| crystal | case | method | remark | result |
|---|---|---|---|---|
| vacuum-separated HfO2 (100) slab containing 6 cation planes and constructed from the antipolar orthorhombic structure (space group Pbca) | indices based on a 10.0 × 5.2 × 5.0 Å unit cell, F substituted for 2 O per 26 Å² on each face, 2 F per O removed | one-shot HSE06 on r²SCAN+rVV10 orbitals and geometries | not checked against measurements | surface energy γ (mean of both faces, relative to the crystal and free HF and H2O at 0 K) -0.96 J m-2; ΔE vs. bulk m-phase (P21/c) and free HF and H2O at 0 K -204.8 meV per cation; ΔE_bulk of the parent phase relative to the m-phase (P21/c) 56.9 meV per cation; reaction energy relative to the bare film per O replaced by 2 F, consuming HF and releasing H2O (negative if favorable) -2.392 eV; ionization potential change ΔI compared with the bare slab (bulk valence band top to vacuum level, both faces averaged) -0.09 eV |
| free-standing (101) slab of polar orthorhombic (Pca21) Hf0.5Zr0.5O2 with 8 cation layers | c-axis polarization, plane-by-plane Hf/Zr alternation, 1 extra F⁻ on the + surface and as many extra H⁺ on the − surface per 37 Å² cell | r²SCAN on r²SCAN+rVV10 geometries | not checked against measurements | surface energy γ (mean of both faces, relative to the crystal and free HF at 0 K) 1.15 J m-2; excess energy over the bulk monoclinic (P21/c) polymorph and free HF molecules at 0 K 384.1 meV per cation; ΔE_bulk of the parent phase relative to the m-phase (P21/c) 54.6 meV per cation; energy of reaction of the pristine film with HF, per charge pair formed on its faces (negative if exothermic) -3.691 eV |
| vacuum-separated ZrO2 (001) slab containing 6 cation planes and constructed from the antipolar orthorhombic structure (space group Pbca) | orientation referred to a 10.1 Å × 5.3 Å × 5.1 Å cell, in-plane strain ε_xx = ε_yy = +1.5%, uncovered faces | one-shot HSE06 on r²SCAN+rVV10 orbitals and geometries | not checked against measurements | surface energy γ (mean of both faces, relative to the equally strained crystal) 1.53 J m-2; formation energy from unstrained monoclinic (P21/c) bulk 517.0 meV per cation; ΔE_bulk of the parent crystal at the same strain vs. the strain-free m-phase (P21/c) 82.1 meV per cation |